First-principles data

crystal & space group & case & method & remark & result \\
\hline
free-standing (001) slab of polar orthorhombic (Pca21) ZrO2 with 6 cation layers & - & polar axis c, 1×2 cell, with 2 × (OH⁻ added on the positive face and H⁺ added on the negative face), doped with 1 La for Zr and 1 F for O per 53 Å² cell, dopants in the outermost cation layer at the polarization's positive face & r2SCAN+rVV10 & this method missed its lab check; includes a rearrangement of a face with the dopants in the middle & relative energy of La at this site vs. the film center (negative if more stable here) -1.292 eV per La \\
CH3CH(CH3)OH(a) → CH3C(CH3)OH(a) + H(a) on the Mo(110) surface with a preadsorbed fluorine density of 10.7 atoms/nm² & - & 1.12 nm² cell & rev-vdW-DF2 & the layer has a lower arrangement that the search missed; the barrier may be too high, as the path starts above the reactants' lowest state; the barrier may be too low, as DFT didn't follow the whole path & d(C–H) at the transition state for the bond being cleaved 1.84 Å; magnitude of the TS imaginary frequency with the slab atoms held fixed 390 cm-1; net QTAIM charge on the adsorbate in the transition state 0.22 e; ZPE correction to E_a,fwd -0.20 eV \\
HfO2/SiO2 gate stack on Si(110) & - & Hf atom (bonded to 5 O at 2.00 to 2.18 Å and 1 H at 2.04 Å; bonded to the added H; 4.0 Å into the amorphous HfO2 from the SiO2/HfO2 interface nearest the channel's lower face) at interstitial H (charge -1; 3.7 Å into the amorphous HfO2 from the SiO2/HfO2 interface nearest the channel's lower face) in a stack & DFT-HSE06 & one small model of the interface; includes a wider rearrangement of the stack & IAO partial charge on Hf in the ground state 1.50 e \\
monolayer SnSiS2 in the SnS structure, Si and S on top, Sn and S at the bottom & - & relaxed from a polar start & DFT-r2SCAN & not checked against measurements; another form is lower than the polar one & cation effective charge over the full polar displacement 3.8 e \\
cubic SrTiO3 (Pm-3m) with a 6.25% W fraction on the Ti sublattice (1.0×10²¹ cm⁻³) & - & periodic array of neutral dopants, at the undoped r2SCAN lattice, no spin-orbit coupling & DFT-r2SCAN & the same calculation in HSE06 missed its lab check & calculated energy gap change of the dopant-free host with an equal number of excess electrons in a homogeneous neutralizing background 0.177 eV; optical effective mass of the undoped host with the same number of electrons added in a jellium background 0.790 mₑ; bare plasma frequency ω_p of the dopant-free host with equally many electrons in jellium 1.91 eV \\
HfO2/SiO2 on strained Si0.75Ge0.25(001) lattice-matched in plane to Si & - & Hf atom (bonded to 6 O at 1.98 to 2.35 Å; 3.7 Å into the amorphous HfO2 from the SiO2/HfO2 interface nearest the channel's lower face) in a stack & DFT-HSE06 & one small model of the interface; the alloy is an ordered stand-in & IAO partial charge on Hf in the ground state 1.57 e \\
initially clean asymmetric-dimer Ge(100)-p(2×2) with HF added to a coverage of 4.7 × 10¹⁴ cm⁻² & - & recoil ejection of F from the surface, kick along the outward normal to the F atom, which has 1 F-Ge bond to the surface and is outermost, 1.28 nm² cell at 0 K, one trajectory after a recoil of 5.554 eV & r2SCAN molecular dynamics & - & local moment μ_F (within atomic spheres, t = 7.55 fs) 0.00 μ_B; local moment μ_F (within atomic spheres, t = 16.39 fs) 0.00 μ_B; local moment μ_F (within atomic spheres, t = 26.89 fs) 0.34 μ_B; local moment μ_F (within atomic spheres, t = 40.39 fs) 0.45 μ_B; local moment μ_F (within atomic spheres, t = 55.39 fs) 0.50 μ_B \\
rhombohedral ZnInGaO4 & R3m & Sr substituting for Zn (Sr_{Zn}), ordered model, neutral, 1e20 defects/cm³, averaged over directions & PBEsol (partly with r2SCAN force constants) + T-matrix and Boltzmann transport & the same calculation in r2SCAN missed its lab check; the real, disordered material conducts heat much less well & lattice thermal conductivity κ_L at 300 K in the mass-only approximation for defect scattering 22.2 W m-1 K-1; κ_L (300 K, defect IFC perturbation only) 16.0 W m-1 K-1 \\
amorphous-phase Al3O3N & - & one Ne atom, at one cell's bottleneck, in a ring of 6 Al, 3 N and 3 O atoms, centred 1.12 Å from the nearest atom of the undisturbed glass, closest contact Ne to Al 2.12 Å, at the transition state & r2SCAN+rVV10 & a learned potential made the glass; bonds of the glass change; the top is approximate, as no saddle converged & highest harmonic frequency from the guest-only partial Hessian 450 cm-1; 2nd highest harmonic vibrational wavenumber of the guest in the rigid glass 300 cm-1 \\
MoS2 monolayer after addition of O at an areal density of 5.7 per square nanometre & - & recoil ejection of SO3 from the surface, kick along the outward normal to the group SO3 as a whole with ligands that it shared with its neighbours, which has 1 S-Mo, 1 S-O and 1 O-Mo bonds to the surface and whose S lies 1.18 Å below the highest atom, 1.40 nm² cell at 0 K, one trajectory after a recoil of 3.903 eV & r2SCAN molecular dynamics & may be off, as the trajectory didn't conserve energy well & peak force opposing SO3 ejection 4.07 eV/Å; Δz of SO3 at F_max 0.400 Å; emission angle θ with respect to the surface normal as the SO3 comes clear 42 °; translational kinetic energy of SO3 parallel to the surface at the moment of escape 0.45 eV; rotational and vibrational kinetic energy of SO3 on leaving the surface 0.15 eV; slab kinetic energy at the moment of SO3 escape 0.59 eV \\
wurtzite AlN & P6_3mc & Si substituting for Al next to S substituting for N (Si_{Al}–S_{N}), charge +1, spin 1/2, about Cs symmetry, nucleus: Al with 4 N at 1.89 to 1.93 Å, 3.28 Å from the atom with the most spin & DD-PBE0 on HSE06 geometries & the isotropic part lacks core polarization & isotropic hyperfine parameter a for ²⁷Al 54.7 MHz; axial part b of the aluminum-27 hyperfine interaction (A∥ = A_iso + 2b) 2.60 MHz \\
hydroxylated monoclinic HfO2(-111), with 2.3 terminal OH and 2.3 bridging OH per nm² & - & band of the rock of CH3 bonded to C (mixed with the rock of CH2 bonded to two C; twist of CH2 bonded to two C; one mode per cell) at the reacting site after the step O-H* + Ru(EtCp)(dmpd) → O-Ru(EtCp)* + Hdmpd (dmpd = 2,4-dimethylpentadienyl), 1.3 nm² cell & rev-vdW-DF2 & such values missed their lab check in r2SCAN+rVV10; the product may have lower forms & vibrational frequency in the harmonic approximation 1070 cm-1 \\
reaction Hf(MeCp)N* → Hf(MeCp)* + N* on Hf/N-terminated HfN(100) & - & - & optB88-vdW//rev-vdW-DF2 & the same calculation in rev-vdW-DF2 missed its lab check; the saddle has no imaginary mode on a rigid slab & reaction barrier measured from the adsorbed reactant 2.65 eV \\
aqueous cleavage of the Si-C bond of SiF3-CH2Cl (a cluster model of a low-k film, as made or after a plasma) by F⁻ & - & 3 further explicit waters, etchant at 1 mol/L, associative path & LC-ωPBE-D3(BJ)/SMD//B3LYP-D4 & this method missed its lab check & largest free energy barrier at 25 °C measured from the reactants or any preceding minimum 117.1 kJ mol⁻¹; log10 k (Eyring, per bond, k in s⁻¹, 25 °C, 1 M etchant) -7.7 \\
beta-Ga2O3 & C2/m & Mg substituting for Ga next to Hf substituting for Ga (Mg_{Ga}–Hf_{Ga}), charge +1, spin 1/2, on the Ga site with 6 O at a mean 2.00 Å and the Ga site with 6 O at a mean 2.00 Å, about C1 symmetry, nucleus: O with 2 Ga at 1.92 to 2.09 Å and 1 Mg at 2.12 Å, with the most spin & PBEsol on HSE06 geometries & - & a_iso(¹⁷O) -21.8 MHz; ¹⁷O anisotropic hfi parameter (A∥ − a)/2 -76.8 MHz; nuclear quadrupole coupling constant of ¹⁷O -6.35 MHz; spin-up minus spin-down electron count in the atom's Voronoi cell 0.527 electrons \\
(0001)-oriented wurtzite-phase ZnO, surface-hydroxylated to 5.6 bridging OH groups/nm² & - & surface Zn atom (bonded to 4 O, and to Cl of the adsorbate; 1.2 Å below the adsorbate-free surface's top heavy atom) beside reacted TaCl5 (split into Cl4Ta (on O and Zn) and Cl (on Zn)), coverage 0.92 per nm² & HSE06 ΔSCF on r2SCAN+rVV10 geometries & its lab check passed, but had no case like this; the slab has an unscreened polarization field; the slab's own field lowers the top's lines by roughly 0.2 eV against the substrate's; its calibration, in a metal, may not carry over; other products may be lower & binding energy E_b of the zinc 2p3/2 level with respect to the vacuum level of the surface without adsorbates (calibrated to one measured line) 1024.38 eV \\
TaN & P-62m & interstitial P, P takes a site of N and pushes that atom out, under 1 bar of P2, if no compound forms & PBEsol on rescaled r2SCAN geometries & not checked against measurements; the small cell strains the interstitial, raising its energy & log₁₀ c_eq (dissolved P atoms per host atom, T = 100 °C) -53.5; log₁₀ c_eq (dissolved P atoms per host atom, T = 400 °C) -31.8; log₁₀ c_eq (dissolved P atoms per host atom, T = 800 °C) -21.7 \\
reaction MoH2Cp2* → MoHCp2* + H* on Si-terminated tetragonal MoSi2(112) precovered with 4.8 I per nm² & - & 1.65 nm² cell & rev-vdW-DF2 & this method missed its lab check on clean surfaces' barriers; the surface itself rearranges; the layer rearranges into a higher form than its reference, and a lower one may exist & reaction barrier measured from the adsorbed reactant 0.58 eV \\
amorphous mixed oxide of indium, gallium and zinc in the atomic proportions 2:1:3 & - & O atom (bonded to 1 In, 1 Ga and 2 Zn; 3.78 Å from the defect) at two interstitial H from a split H2 (charge 0; as one H on metal and a hydroxyl; the metals nearest to either H are Zn at 1.7 Å, Zn at 1.8 Å, Zn at 2.2 Å, In at 2.6 Å and In at 2.8 Å) & HSE06 on r2SCAN geometries & such values missed their lab check; a learned potential made the glass & ¹⁷O quadrupole coupling C_Q (eQV_zz/h) -3.27 MHz \\
GaN(10-10) terminated with one F per top Ga and one H per top N, after adsorption of 8.1 HF per nm² & - & 0.99 nm² cell & r2SCAN+rVV10 & a rebuilt layer, which a real surface needn't reach; from a provisional projection & initial-state average ICOHP of the back bonds to Ga left unbroken, for surface N that gains 1 added H neighbors -5.73 eV; final-state average ICOHP of the unbroken back bonds to Ga of surface N atoms having 1 added H neighbours -5.55 eV \\
an extra S atom in amorphous TiN & - & in one cell, at the highest saddle of the easiest endless path, with nearby atoms N 1.66, Ti 2.29, Ti 2.35, Ti 2.47, Ti 2.82 Å away, without zero-point energy & RPBE on rescaled r2SCAN geometries & not checked against measurements; one hop may have a higher saddle; for H in metallic glasses such barriers are mostly above the measured ones; a learned potential made the glass & E_a per atom for permeation from triplet S2(g) 2.30 eV \\
corundum (Al2O3) & - & Ge substituting for Al next to Ge substituting for Al (Ge_{Al}–Ge_{Al}), charge +1, spin 1/2, about C3 symmetry, nucleus: Al with 6 O at 1.83 to 2.00 Å, 3.4 Å from the atom with the most spin, mean of 3 alike & DFT-HSE06 & this charge is never the stable one & spin-up minus spin-down electron count in the atom's Voronoi cell 0.002 electrons; p-orbital spin population in the atom's PAW sphere 0.001 electrons; N_d↑ − N_d↓ in the atom's PAW sphere 0.001 electrons \\
an isolated pair of neutral Re and Os atoms & - & lowest electronic state found, head-on collision, by centre-of-mass energy & scalar-relativistic CCSD(T) & not checked against measurements; lacks spin-orbit coupling, which matters here; less sure, as one determinant describes the pair poorly & apsis of the collision at 1 eV 1.753 Å; apsis of the collision at 3 eV 1.698 Å \\
amorphous mixed oxide of indium, gallium and zinc in the atomic proportions 4:1:1 & - & O atom (neighbours Ga at 1.79 Å (which has 4 O), In at 2.05 Å (5 O), In at 2.22 Å (6 O)), defect-free, quenched sample 5, 1 eV broadening, energy scale calibrated to ZnO's measured peak & LAK with a full core hole on r2SCAN geometries & such values missed their lab check; a learned potential made the glass & photon energy at which the O K-edge absorption cross section first reaches 0.25 Mb 531.86 eV; O K-edge XAS intensity-weighted average energy (IWAE, 528–548 eV) 538.68 eV; E_peak (O K-edge XAS, peak 1 of 4) 533.7 eV; O K-edge photoabsorption peak location (no. 2 of 4) 535.2 eV; O K-edge absorption peak energy (3rd of 4 peaks) 537.0 eV; oxygen K-edge absorption peak energy (4th of 4 peaks) 545.3 eV \\
acidic hydrolysis of the SiC or SiCO cluster model SiF3-CH2CH2SiH3 at its Si–C bond by H3O⁺ in the aqueous phase & - & 3 further explicit waters, etchant at 1 mol/L, associative path & LC-ωPBE-D3(BJ)/SMD//B3LYP-D4 & this method missed its lab check; the change with temperature is unreliable; probably too high, as the hydronium must stay beside the bond & log10 k (Eyring, per bond, k in s⁻¹, 80 °C, 1 M etchant) -15.4; log10 k (Eyring, per bond, k in s⁻¹, 160 °C, 1 M etchant) -12.2 \\
β-Si3N4(0001) with 6.0 NH2 and 6.0 NH per nm² & - & etch step (*N)2Si(OH)2 + HF(g) → (*N)SiF(OH)2 + *NH (HF breaking the Si-N back bond; once the site has reacted with 1 H2O; the site also has a dative bond to *NH2), 1.50 nm² cell & r2SCAN+rVV10 & includes the relief of any strain from the step before; other bonds change too; charges from the smooth valence density & Bader charge summed over all atoms from the incoming gas in the adsorbed-product configuration -0.40 e \\
amorphous GaZnO_x (Ga/Zn = 5/1) & - & O atom (bonded to 3 Ga; 2.94 Å from the defect) at an O vacancy (charge 0; the missing O was bonded to 2 Ga and 1 Zn; nearest metals Ga at 1.4 Å, Ga at 1.6 Å, Zn at 2.3 Å, Ga at 2.8 Å and Ga at 3.2 Å) & DFT-r2SCAN & such values missed their lab check; a learned potential made the glass & ¹⁷O quadrupole coupling C_Q (eQV_zz/h) 5.88 MHz; asymmetry η_Q of the quadrupole coupling tensor 0.31 \\
YAG (Y3Al5O12) & Ia-3d & Na substituting for Y (Na_{Y}) & DFT-HSE06 & a further charge may be stable & most positive stable charge state 2 e; lower limit of the stable charge states -2 e \\
a single Zn adatom on Ir(100) & - & - & DFT-PBEsol & the same calculation in r2SCAN+rVV10 missed its lab check on metal adatoms & ΔE_ads from the free atom (negative = exothermic) -2.886 eV \\
amorphous InZnO_x (In/Zn = 1/1) & - & In atom (bonded to 6 O at 2.10 to 2.22 Å), defect-free, quenched sample 7 & DFT-r2SCAN & such values missed their lab check, which had only other elements; a learned potential made the glass & QCC C_Q for In-115 104 MHz; asymmetry η_Q of the quadrupole coupling tensor 0.22 \\
molybdenum on the aluminum site near the a-Al2O3/1L-MoS2 interface & - & 2.3 Å into the amorphous Al2O3 from interface 1, at a site bonded to 4 O & HSE06+D3(BJ) & one site in one model; one charge is only metastable; this method missed its lab check & (+1/0) charge transition level above the VBM of monolayer MoS2 2.50 eV; ε(+1/0) below the CBM of monolayer MoS2 -0.38 eV; thermodynamic charge-state transition energy (+1/0) measured from the valence band top of amorphous Al2O3 3.14 eV; conduction band minimum of amorphous Al2O3 minus the (+1/0) charge transition level 2.30 eV \\
rhombohedral YOF & R-3m & interstitial Pd & DD-RSH-CAM & a lower state may be missing; less sure for a partly filled d or f shell; a charge may not be stable; the carriers may be the host's own; the host's gap may be too wide; this method missed its lab check & E(4+/3+) - E_VBM 2.07 eV; E_CBM - E(4+/3+) 6.46 eV \\